Computed values

We ran one-shot HSE06 on r2SCAN+rVV10 orbitals and geometries on a free-standing (101) film of 6 cation layers cut from tetragonal (P42/nmc) ZrO2 (indexed on a 3.6 × 3.6 × 5.2 Å cell, bare, doped with 2 Dy for Zr and 1 O vacancy per 45 Å² cell, dopants in the middle layers) (remark: not checked against measurements; the doped film is only metastable) and found that its Dy incorporation energy per Dy (bixbyite Dy₂O₃ in, monoclinic ZrO₂ out) is -0.198 eV per Dy.